Calculated properties

Formula	Space group	Method	Result
Li5W7Si4N18	P3m1, no. 156	DFT-r2SCAN	density 8.24 g/cm³; energy above competing phases 64 meV/atom; cohesive energy 5.83 eV/atom; states at Fermi level 0.25 per eV per atom
SrHfN2	P4/nmm, no. 129	r2SCAN, harmonic	lowest optical phonon at Γ (negative if imaginary) by r2SCAN 78 cm⁻¹; highest phonon at Γ without the LO shift by r2SCAN 744 cm⁻¹; lowest phonon among the waves that double the cell (negative if imaginary) by r2SCAN 46 cm⁻¹; most imaginary phonon (negative, or 0 if there is none) by r2SCAN 0 cm⁻¹; top of the phonon spectrum by r2SCAN 791 cm⁻¹; mean phonon frequency by r2SCAN 302 cm⁻¹